Simulation summary

formula	symmetry	system	method	substitutional energy [eV]
tin carbide	P6_3mc	nitrogen substituting for carbon (NC) (site 2 of 3), substitution level 1/24	PBEsol	-0.57